1. bare Pt(111) surface, reaction Mo(cht)(CO)3 → Mo(cht)(CO)2* + CO* (Mo(cht)(CO)3 = tricarbonyl(cycloheptatriene)molybdenum), in-plane cell area 1.07 nm²: r²SCAN+rVV10 (remark: its electronic state is in doubt) Mo–C separation at the saddle point for the bond that breaks 2.85 angstrom, TS imaginary frequency (lower bound) 158 cm^-1
2. bare cubic TaN(100), distorted, reaction Mo(CO)6 → Mo(CO)5* + CO*, 1.54 nm² cell: r²SCAN+rVV10 (remark: a structure isn't fully relaxed; the ideal slab's distortion is peculiar to this cell; the saddle may be that of another motion) Mo–C separation at the saddle point for the bond that breaks 3.05 angstrom, TS imaginary frequency (lower bound) 82 cm^-1, zero-point correction to the activation energy measured from the separated reactants -0.03 eV